Simulation summary

At the DFT-PBEsol level, the bcc Mo(001) / 28.5 O atoms per nm² / bcc Mo(001) junction (listed from the bottom up, close-packed rows parallel) (remark: the same calculation in r2SCAN missed its lab check; an idealized interface; a lower structure may exist) shows a separation energy per unit area at the weakest plane of 1.49 J/m2.
At the DFT-r2SCAN level, the Σ41 (910)[001] symmetric tilt grain boundary in fcc Cu (remark: not checked against measurements; may depend on the cell's size) shows a W_sep of 2.91 J/m2.
According to DFT-r2SCAN, Σ3 [1-10] tilt ATGB in fcc Rh with (77-5) and (-1 -1 11) terminating planes (remark: not checked against measurements) has a W_sep of 3.90 J/m2.
According to DFT-r2SCAN, the metal-to-metal interface of bcc W(110) with an interfacial Si dose of 12.3 × 10¹⁴ at/cm² (sequence from the lowest layer up, close-packed atomic rows parallel to each other) (remark: this method missed its lab check; an idealized interface) has a separation energy per unit area at the weakest plane of 3.73 J/m2.
At the DFT-PBEsol level, the Σ77 (645)[11-2] symmetric tilt grain boundary in CsCl-type RuAl (remark: not checked against measurements) shows a W_sep of 4.52 J/m2.
At the DFT-PBEsol level, the symmetric Σ17 (530) [001] tilt grain boundary in face-centered cubic aluminum (remark: not checked against measurements) shows a W_sep of 1.86 J/m2.
According to DFT-r2SCAN, the (32-51) twin boundary in WC-type TaN (remark: not checked against measurements) has a W_sep of 3.75 J/m2.
According to DFT-r2SCAN, the Σ9 (771)/(-5-57)[1-10] asymmetric tilt grain boundary in fcc Ir (remark: not checked against measurements; may depend on the cell's size) has a W_sep of 4.47 J/m2.
According to RPBE, the (41-52) twin boundary in hcp Ru (remark: not checked against measurements) has a W_sep of 3.97 J/m2.